Calculated properties

Calculations on an Al atom (bonded to 3 N at 1.87 to 1.91 Å; 1.9 Å from the defect's centre; 1.0 Å into the Al0.25Ga0.75N from the interface at the N face (000-1) of GaN) at an N vacancy (charge 0; spin moment 1 μB; 1.6 Å into the Al0.25Ga0.75N from the interface at the N face (000-1) of GaN) in a stack of epitaxial Al0.25Ga0.75N on GaN(0001) with no misfit strain relaxation with HSE06 ΔSCF (remark: atoms' shifts narrowly missed their lab check; one small model of the interface; the alloy is an ordered stand-in; the mean of any spin-split line; includes a move of the unpaired electrons, which photoemission may not show; the frozen core made Al's shifts 12% off in test molecules) yield an Al 2p BE shift vs. the same atom without the defect of 0.00 eV.